SiC in F-43m, O on C's site at the C core of the 30° Shockley partial, Burgers vector 1/6⟨112⟩, line along ⟨110⟩, glide plane (111), core structure: glide set, with its core atoms paired along the line, one defect per 12.3 Å of line by dielectric-dependent r2SCAN hybrid on r2SCAN geometries (remark: the same calculation in r2SCAN missed its lab check in Si) -> defect–dislocation binding energy at midgap E$_F$, q = +1 at the core and q = +2 in the bulk, positive for attraction 2.98 eV
Si (silicon) in Fd$\bar{3}$m, cubic, gold interstitial at the 30° Shockley partial, Burgers vector 1/6⟨112⟩, line along ⟨110⟩, glide plane (111), core structure: glide set, with its core atoms paired along the line, one defect per 15.4 Å of line by r2SCAN (remark: this method missed its lab check) -> binding energy to the dislocation (positive = attractive) at a Fermi level 0.14 eV above the VBM 1.47 eV, binding energy to the dislocation (positive = attractive) at a Fermi level 0.73 eV above the VBM 1.92 eV
Pt in Fm-3m, Mo on Pt's site at the 1/2⟨110⟩ 60° dislocation, Burgers vector 1/2⟨110⟩, line along ⟨110⟩, glide plane (111), one defect per 8.3 Å of line by r2SCAN on PBEsol geometries (remark: this method missed its lab check in other metals; only the best place tried, as it's hardly bound or is repelled) -> dislocation binding energy E$_b$ (E$_b$ > 0 means attraction) -0.04 eV
GaAs in F-43m, N on As's site at the Ga core of the perfect 60° dislocation, Burgers vector 1/2⟨110⟩, line along ⟨110⟩, glide plane (111), core structure: glide set, with a 5/7 ring and a single period, one defect per 16.0 Å of line by HSE06 on r2SCAN geometries (remark: the same calculation in r2SCAN missed its lab check in Si) -> binding energy to the dislocation (positive = attractive) at a Fermi level 0.17 eV above the VBM 1.02 eV, binding energy to the dislocation (positive = attractive) at a Fermi level 1.08 eV above the VBM 1.19 eV
InP (indium phosphide) in F$\bar{4}$3m, cubic, Ni substituting for In at the In core of a 90° Shockley partial, Burgers vector 1/6⟨112⟩, line along ⟨110⟩, glide plane (111), core structure: glide set, with the double-period reconstruction, one defect per 16.7 Å of line by HSE06 on r2SCAN geometries (remark: the same calculation in r2SCAN missed its lab check in Si; includes the potential of a charged line, which depends on the cell) -> binding energy of the defect to the dislocation, positive for attraction, Fermi level 64% of the way from VBM to CBM, charge state +2 at the core vs -1 in the bulk 0.73 eV
GaP (gallium phosphide) in F$\bar{4}$3m, cubic, Si_P at the Ga core of the 30° Shockley partial dislocation, Burgers vector 1/6⟨112⟩, line along ⟨110⟩, glide plane (111), core structure: glide set, with its core atoms paired along the line, one defect per 15.4 Å of line by HSE06 on r2SCAN geometries (remark: the same calculation in r2SCAN missed its lab check in Si; includes the potential of a charged line, which depends on the cell) -> binding energy to the dislocation (positive = attractive) at a Fermi level 0.71 eV above the VBM 0.77 eV, binding energy to the dislocation (positive = attractive) at a Fermi level 1.96 eV above the VBM 0.15 eV